Calculated properties

r²SCAN on r²SCAN+rVV10 geometries run on vitreous GeSe2, reaction Ge-Se + HBr → Ge-Br + H-Se of one molecule with one Ge-Se bond, avg. over 3 typical bond sites (remark: the same calculation in r2SCAN+rVV10 missed its lab check on reaction energies; a learned potential made the glass; at some sites the attacked bond doesn't fully break) finished: net reaction energy E_rxn (reference: molecule in vacuum and empty glass matrix, negative values favorable) = 0.68 eV
PBEsol on rescaled r²SCAN geometries run on Al3Hf in I4/mmm, isolated [110] nanowire with a diameter of 0.56 nm, made, D0₂₂ structure, 8 atoms per repeat, Al6Hf2 (remark: partly reconstructed from the ideal cut; functionals differ widely on its moments; another spin state competes) finished: largest local magnetic moment on any atom = 0.00 μ_B